DFT results

With r2SCAN+D3(BJ)-ATM, we obtain for K3Sc3TeSe5 in Cm (remark: doubtful: it includes the strain energy of another functional's geometry) an energy relative to the composition-weighted average of KScSe2 and KScTe2 in their R-3m forms of 11.44 meV per atom. Calculations on monoclinic K3Sc3Te5Se in Cm, No. 8 with r2SCAN+D3(BJ)-ATM (remark: doubtful: it includes the strain energy of another functional's geometry) yield an energy relative to the composition-weighted average of KScSe2 and KScTe2 in their R-3m forms of 9.396 meV per atom.